Computed values

Compound & Symmetry & Case & Functional & Remark & Result \\
\hline
cubic CaMgAgGa & F$\bar{4}$3m & Ag-site Au (AuAg), 1/8 substitution & DFT-PBEsol & - & DOS within ~0.4 eV of E$_{F}$ 0.436 states/eV per atom \\
plumboselite (Pb$_{3}$SeO$_{5}$) & - & - & HISS & - & calculated minimum direct band gap 3.913 eV \\
HgZnSe2 & P1 & neutral Zn-on-Hg antisite (site 1 of 2), 32-atom cell & B3PW91 & - & calculated maximum bandgap in the neighbourhood of the Fermi energy 1.183 eV; calculated energy of the lowest unoccupied state relative to the highest occupied state 1.183 eV \\
monoclinic AlNbO$_{4}$ & C2/m & Al-site Mn (MnAl), 1/6 substitution & DFT-PBEsol & - & calculated energy of the lowest unoccupied state relative to the highest occupied state 0.870 eV \\
trigonal BaLaPd$_{2}$P$_{2}$ & P$\bar{3}$m1 & - & MACE-MPA-0 (machine-learned potential) & - & arithmetic mean of the Voigt and Reuss shear moduli 29.45 GPa; polycrystalline Young's modulus (Hill) 78.48 GPa; C$_{11}$ 132.2 GPa; C$_{12}$ 71.46 GPa; C$_{13}$ 52.03 GPa; C$_{33}$ 100.7 GPa \\
rhombohedral Nb$_{3}$PdS$_{6}$ & R$\bar{3}$ & - & PET-OMAD-S (machine-learned potential) & - & average volume per atom 17.6 Å³ per atom \\
monoclinic Sc$_{5}$GaN$_{6}$ (010) surface & C2/m & film thickness 14.1 Å & DFT (LDA) & - & ionisation energy 3.80 eV \\
tetragonal La$_{4}$PdAg$_{3}$ & P4/mmm & Ag-site Au (AuAg) (14-fold site), 1/12 substitution & DFT (LDA) & - & DOS within ~0.4 eV of E$_{F}$ 1.043 states/eV per atom \\
tetragonal Hf$_{4}$CoAg (110) surface & P4/mmm & film thickness 6.7 Å & mBEEF & doubtful: it includes the strain energy of another functional's geometry & surface energy 1.96 J/m^2 \\
tetragonal Y$_{4}$CS$_{3}$ & I4/mmm & S-site Cl (ClS) (site 1 of 2), 1/12 substitution & DFT-PBEsol & - & DOS within ~0.4 eV of E$_{F}$ 0.307 states/eV per atom \\
orthorhombic CaPd$_{3}$Bi & Imma & neutral antisite Bi on the Ca sublattice (BiCa), 30-atom cell, μ$_{i}$ = μ$_{i}$(pure element) & r2SCAN+SOC & - & ΔE$_{f}$ 1.79 eV \\
monoclinic ordered InTe$_{0.25}$Se$_{0.5}$S$_{0.25}$ & Pm & In-site Pb (PbIn) (site 4 of 8), 1/16 substitution & r2SCAN+D3(BJ) & - & substitution energy 1.37 eV \\
monoclinic Cs$_{2}$OsO$_{2}$F$_{4}$ & C2/m & - & DFT-PBEsol & - & average volume per atom 18.6 Å³ per atom \\
Li4NpO5 & I4/m & neutral Li vacancy, 30-atom cell & hybrid DFT (HSE06) & doubtful & calculated maximum bandgap in the neighbourhood of the Fermi energy 2.276 eV \\
tetragonal VRh$_{2}$Ga & P4/mmm & - & DFT-PBEsol & - & bulk modulus B 235 GPa \\
cubic Ti$_{6}$ZnGa & Pm$\bar{3}$ & - & DFT (r2SCAN) & - & DOS within ~0.4 eV of E$_{F}$ 1.072 states/eV per atom \\